Compound; Symmetry; System; Theory; Result
Ti₅Fe₃; P4/mmm, No. 123; -; DFT (r2SCAN); K0 161 GPa
Pt₅ZnAs; P4/mmm, No. 123; (1 1 3) facet; DFT (r2SCAN); electron work function 5.22 eV